Simulation summary

With DFT (r2SCAN), we obtain for orthorhombic intermetallic PdPtCu2 (Cmmm) an unscreened Drude plasma energy of 6.29 eV, a smallest eigenvalue of the unscreened plasma frequency tensor of 5.81 eV, a −ε1/ε2 at 633 nm of 0.66, a solar absorptance at zero transmittance of 31 %, a luminous transmittance of a 10 nm thick film of 29 % and an energy width ΔE of the hyperbolic window of 0.00 eV.